B1WC run on lanthanum indium sulfide LaInS2 (R-3m, #166) finished: volume = 27.8 Å^3/atom
PET-OMat-S+D3(BJ) (machine-learned potential) run on rubidium lithium selenide RbLiSe (P4/nmm, #129), [100] axis strained uniaxially by +2.4% finished: volume = 25.8 Å^3/atom
DFT-PBEsol run on rubidium magnesium manganese fluoride Rb2MgMnF6 (Fm-3m, #225), ferromagnetic (001) planes stacked antiferromagnetically finished: volume = 14.1 Å^3/atom
rVV10 run on IrOBr (Pmmn, #59) finished: volume = 18.5 Å^3/atom
DFT-r2SCAN run on monoclinic TaBiBa2O6, [001] axis strained uniaxially by +1.5% finished: volume = 15.9 Å^3/atom
DFT-r2SCAN run on Rh3IrAl4 intermetallic (P4/mmm, #123), ε_biax = +2% in the (110) plane finished: volume = 13.6 Å^3/atom
PET-MAD-S 1.6+D3(BJ) (machine-learned potential) run on C4Br2F6Te (C2/c, #15), under an applied pressure of 6 GPa finished: volume = 14.1 Å^3/atom
DFT-r2SCAN run on V2CoAl intermetallic (Immm, #71) finished: volume = 12.3 Å^3/atom
r²SCAN+D3(BJ) run on V3HfS5Te3 (P3m1, #156) finished: volume = 21.1 Å^3/atom
MACE-MPA-0 (machine-learned potential) run on Al2In4N3P3 (P3m1, #156) finished: volume = 18.8 Å^3/atom
PET-OMat-S (machine-learned potential) run on PtCuAl6 intermetallic (P4/mmm, #123), under an applied pressure of 6 GPa finished: volume = 14.4 Å^3/atom
DFT-r2SCAN run on Cd4HgSe2Te3 (R3m) finished: volume = 32.7 Å^3/atom